Computed values

crystal & space group & system & method & magnetic moment per atom [Bohr magnetons per atom] \\
\hline
Sc4CoNi3 & P4/mmm & (110) surface, 11.0 Å film & WC & 0.00 \\
Ni4PdAg3 & Fmmm & - & r²SCAN & 0.33 \\